Simulation summary

At the DFT-r2SCAN level, PtCu6Zn (P4/mmm, #123) shows a shear elastic modulus of 56.6 GPa, an E-modulus of 153 GPa, a Poisson's ratio of 0.35, a density of 10.9 g/cm3, a modulus of hydrostatic compression of 169 GPa and an elastic anisotropy index Aᵁ of 1.7.
At the DFT-r2SCAN level, SrZrN2 (R-3m, #166) shows a ⟨q_Bader⟩(Sr) of 1.41 e, a ⟨q_Bader⟩(Zr) of 2.32 e and a ⟨q_Bader⟩(N) of -1.86 e.